DFT results

We ran HSE06+D3(BJ) on the (100) surface of Al5P3Sb2 (space group I-4m2) (4.1 Å film) and found that its theoretical minimum direct energy gap is 1.925 eV.